Calculated properties

| Compound | Case | Functional | Remark | Quadrupole coupling C_Q of ⁶⁷Zn [MHz] |
|---|---|---|---|---|
| a-InGaZnO4 | Zn atom (bonded to 5 O; to 4 O without the defect; 2.32 Å from the defect) at interstitial H (charge +1; as a hydroxyl; nearest metals Zn at 2.3 Å, Zn at 2.3 Å, Zn at 2.5 Å, In at 2.6 Å and Ga at 2.9 Å) | LAK on r²SCAN geometries | such values missed their lab check; a learned potential made the glass | -18.1 |